PBEsol on HSE06 geometries predicts that the Mn$_\text{Ga}$-V$_\text{N}$ complex in wurtzite gallium nitride in #186 (charge +2, spin 3/2, about Cs symmetry, nucleus: Ga with 4 N at 1.93 to 1.95 Å, 3.24 Å from the atom with the most spin, mean of 2 alike) (remark: may be spin-contaminated; the isotropic part lacks core polarization) has a ⁶⁹Ga isotropic hyperfine coupling of 29.0 MHz and a ⁶⁹Ga anisotropic hyperfine parameter b (A∥ = a + 2b) of 2.07 MHz.
PBEsol on HSE06 geometries gives the Au$_\text{Ga}$ defect in cubic gallium arsenide (charge 0, spin 1, about C3v symmetry, nucleus: Ga with 4 As at 2.45 to 2.47 Å, 3.99 Å from the atom with the most spin, mean of 6 alike) (remark: the ground state is unsure; sensitive to the k-mesh; the isotropic part lacks core polarization) a ⁶⁹Ga isotropic hyperfine coupling of 2.76 MHz and a ⁶⁹Ga anisotropic hyperfine parameter b (A∥ = a + 2b) of 2.42 MHz.
r2SCAN on HSE06 geometries predicts that the Be$_\text{Ga}$-C$_\text{O}$ complex in β-gallium oxide in #12 (charge 0, spin 1/2, on the Ga site with 4 O at a mean 1.84 Å and the O site with 3 Ga at a mean 1.87 Å, about C1 symmetry, nucleus: Ga with 4 O at 1.92 to 2.19 Å and 1 C at 1.99 Å, 1.99 Å from the atom with the most spin) (remark: this charge is never the stable one; the isotropic part lacks core polarization; in a test radical the isotropic part was over 25% off the all-electron value) has a ⁶⁹Ga isotropic hyperfine coupling of -89.1 MHz and a ⁶⁹Ga anisotropic hyperfine parameter b (A∥ = a + 2b) of 5.64 MHz.
PBEsol on HSE06 geometries gives N on P's site next to a vacancy of Ga in zinc-blende GaP in F-43m (charge -1, spin 1, about C3v symmetry, nucleus: Ga with 4 P at 2.36 to 2.37 Å, 4.64 Å from the atom with the most spin, mean of 3 alike) (remark: the isotropic part lacks core polarization) a ⁶⁹Ga isotropic hyperfine coupling of -4.48 MHz and a ⁶⁹Ga anisotropic hyperfine parameter b (A∥ = a + 2b) of -0.12 MHz.
PBEsol on HSE06 geometries gives the Ga$_\text{Hf}$-W$_\text{Hf}$ complex in ordered Hf$_{0.5}$Zr$_{0.5}$O$_{2}$ in #7 (polar orthorhombic phase, Hf and Zr in alternate (001) planes, charge -2, spin 3/2, about C1 symmetry, nucleus: Ga with 6 O at 1.93 to 2.19 Å, part of the defect, 3.52 Å from the atom with the most spin) (remark: the isotropic part lacks core polarization) a ⁶⁹Ga isotropic hyperfine coupling of 50.1 MHz and a ⁶⁹Ga anisotropic hyperfine parameter b (A∥ = a + 2b) of 0.60 MHz.
HSE gives the Ga$_\text{Si}$-Se$_\text{Si}$ complex in c-silicon (charge 0, spin 1/2, about C3v symmetry, nucleus: Ga with 3 Si at 2.38 Å and 1 Se at 2.63 Å, part of the defect, 4.11 Å from the atom with the most spin) (remark: probably depends on the cell's size; the isotropic part lacks core polarization) a ⁶⁹Ga isotropic hyperfine coupling of 7.24 MHz and a ⁶⁹Ga anisotropic hyperfine parameter b (A∥ = a + 2b) of 5.85 MHz.
HSE predicts that the Li$_\text{Zn}$-W$_\text{In}$ complex in IGZO in #10 (Ga and Zn ordered in rows, charge +1, spin 1/2, on the In site with 6 O at a mean 2.19 Å, about C1 symmetry, nucleus: Ga with 5 O at 1.84 to 2.11 Å, 3.6 Å from the atom with the most spin) (remark: sensitive to the k-mesh; the isotropic part lacks core polarization) has a ⁶⁹Ga isotropic hyperfine coupling of 26.8 MHz and a ⁶⁹Ga anisotropic hyperfine parameter b (A∥ = a + 2b) of 1.46 MHz.
PBEsol on HSE06 geometries gives the Ag$_\text{Zn}$-Ga$_\text{Zn}$ complex in zincite (zinc oxide) (charge +1, spin 1/2, about C1 symmetry, nucleus: Ga with 4 O at 1.83 to 1.87 Å, part of the defect, 3.53 Å from the atom with the most spin) (remark: the isotropic part lacks core polarization) a ⁶⁹Ga isotropic hyperfine coupling of -0.83 MHz and a ⁶⁹Ga anisotropic hyperfine parameter b (A∥ = a + 2b) of 0.21 MHz.